Simulation summary

| crystal | case | theory | result |
|---|---|---|---|
| transition state of the gas-phase protolysis Rh(Me-amd)(CO)2 + CH3SH → Rh(CH3S)(CO)2 + HMe-amd | singlet path; HMe-amd: N,N'-dimethylacetamidine, Me-amd: N,N'-dimethylacetamidinate | ωB97X-D3(BJ) | r(Rh–N) for the bond being broken 2.06 Å; MBO(Rh–N) for the breaking bond 0.65; r(H–S) for the bond being broken 1.34 Å; MBO(H–S) for the breaking bond 0.94; interatomic distance R(Rh-S) of the incipient bond 2.51 Å; MBO of the forming Rh–S bond 0.44 |
| reactant complex of the gas-phase ligand exchange Rh(Me-amd)(CO)2 + SiH2Cl2 → RhCl(CO)2 + SiH2ClN(C(CH3)(NCH3))(CH3) | singlet; Me-amd: N,N'-dimethylacetamidinate | ωB97X-D3(BJ) | interatomic distance R(Rh-N) for the bond cleaved during the reaction 2.07 Å; Mayer bond order of the Rh–N bond broken in the reaction 0.82; interatomic distance R(Si-Cl) for the bond cleaved during the reaction 2.06 Å; Mayer bond order of the Si–Cl bond broken in the reaction 1.10; Rh–Cl distance (bond formed in the reaction) 4.88 Å; bond order (Mayer) of the Rh–Cl bond formed on going from reactants to products 0.00 |